{"compound": "Ti2GeN", "space_group": "No. 194", "method": "HSE03+SOC", "density of states within about 0.2 eV of the Fermi energy [states/eV per atom]": 0.410}
{"compound": "AsSeCl", "space_group": "C2/m", "system": "at 1 GPa", "method": "PET-MAD-S 1.6+D3(BJ) (machine-learned potential)", "remark": "without LO-TO splitting", "highest optical phonon frequency at Γ [cm-1]": 275}
{"compound": "Rb2PdS2", "space_group": "No. 71", "method": "r2SCAN+D3(BJ)", "formation energy per atom [eV per atom]": -1.13}
{"compound": "BaAgF6", "space_group": "No. 166", "method": "r²SCAN", "mean atomic volume [Å³/atom]": 14.8}
{"compound": "BaCu2Si", "space_group": "No. 166", "method": "HSE06", "remark": "without LO-TO splitting", "highest optical phonon frequency at Γ [cm-1]": 289}
{"compound": "wurtzite BeSe", "space_group": "No. 186", "system": "+1.5% shear strain between [1-100] and [11-20]", "method": "PBEsol", "E(ε) − E(0) [meV/atom]": 0.628, "shear stress τ [GPa]": 0.803}
{"compound": "Y2Cu2Sn2Se5S", "space_group": "No. 1", "method": "BEEF-vdW", "remark": "doubtful: this method may have relaxed the cell to another structure than the given one", "effective mass of electrons [m0]": 0.56}
{"compound": "Ba2ZrTiN4", "space_group": "P4mm", "method": "r²SCAN", "formation energy per atom [eV per atom]": -1.53}